Calculated properties

At the r2SCAN+rVV10 level, scheelite HfGeO4(001) surface shows an E_surf of 1.4 J/m2.
At the r²SCAN level, BeZn7In8P8S8(13-1) surface [No. 1] shows an E_surf of 0.5 J/m2.
At the r2SCAN+rVV10 level, the (111) surface of Nd2SiS [Cmcm] shows an E_surf of 1.0 J/m2.
At the r²SCAN level, MgZr(BO3)2(01-12) surface [No. 148] shows an E_surf of 0.9 J/m2.
According to r²SCAN, Ba3AlSb3(001) surface [No. 64] has an E_surf of 0.3 J/m2.
At the r²SCAN level, the (114) surface of Fe3Ni4Al [I4/mmm] shows an E_surf of 2.1 J/m2.
According to r²SCAN, the (11-20) surface of La8Ti8Sb7AsO48 [P312] has an E_surf of 2.0 J/m2.
According to r2SCAN+rVV10, GaGeSb(01-14) surface [No. 164] has an E_surf of 0.8 J/m2.
At the r2SCAN+rVV10 level, SiBr2Cl2(110) surface [No. 15] shows an E_surf of 0.1 J/m2.
According to r²SCAN, Pb7In16ZrO40(101) surface [No. 42] has an E_surf of 0.8 J/m2.
At the r²SCAN level, cubic CaSiO3 perovskite(210) surface [No. 221] shows an E_surf of 1.0 J/m2.
According to r²SCAN, FeIr3(110) surface [No. 139] has an E_surf of 2.8 J/m2.
According to r²SCAN, the (110) surface of V2Cu [Immm] has an E_surf of 2.1 J/m2.
According to r²SCAN, Ag2CdSiO4(112) surface [No. 82] has an E_surf of 0.8 J/m2.
At the r²SCAN level, Nd8YCr7O24(1-10) surface [No. 2] shows an E_surf of 1.6 J/m2.
According to r²SCAN, HfAu2Zn(110) surface [No. 225] has an E_surf of 1.4 J/m2.